Computed values

Formula; Space group; Case; Theory; Remark; Substitution energy [eV]
InLaPd6; P4/mmm; Sn(In), 1 of 4 replaced; optB86b-vdW; doubtful: it includes the strain energy of another functional's geometry; -0.35
AgCa2NRh; P4/mmm; Sr(Ca), 1 of 12 replaced; HSE06 hybrid DFT; -; 0.26
NbSn5; Pmma; V substituting for Nb, 1 in 4; BLYP; doubtful: it includes the strain energy of another functional's geometry; 0.47
kyanite (Al2O5Si); P-1; Ir(Al) (site 1 of 4), 1 of 8 replaced; vdW-DF2; doubtful: it includes the strain energy of another functional's geometry; 7.85
beta-P2W; -; Mg(W), 1 of 12 replaced; SOGGA; doubtful: it includes the strain energy of another functional's geometry; 1.98
Ga3Ge2IrMg3; P31m; Al(Ge), 1 of 6 replaced; DFT (PBEsol); -; 0.58
Fe2Mg; Fd-3m; Cu(Mg), 1 of 8 replaced; AM05; doubtful: it includes the strain energy of another functional's geometry; 0.53
HfS6TaZr; -; As(S) (next to 1 Hf and 2 Zr) in a sheet, 1 of 18 replaced; r2SCAN meta-GGA; -; 2.05
C3HfTi5; C2/m; Zr(Hf), 1 of 4 replaced; r2SCAN+SOC; doubtful: it includes the strain energy of another functional's geometry; 0.18
Sb2STe2; Cm; P substituting for S (3-fold site), 1 in 6; HSE06+D3(BJ); -; 1.10
CoIrMn4Si2; P-4m2; Fe(Ir), 1 of 4 replaced; r2SCAN meta-GGA; doubtful; 0.90
Al6Ge5; R-3c; Pd(Al), 1 of 24 replaced; r2SCAN+rVV10; doubtful: it includes the strain energy of another functional's geometry; 0.42